DFT results

monoclinic HfO2 (space group P21/c), Sn on Hf's site next to interstitial Li, net spin 1 μB at charge 0 and 0 μB at charge -1, in a metastable form at charge 0 by HISS (remark: one charge is never the lowest (negative U); the host also self-traps holes; such values missed their lab check) => Eem^vert (h⁺ capture, initial q = -1) 3.42 eV, vertical photoionization energy for hole emission from charge state 0 5.96 eV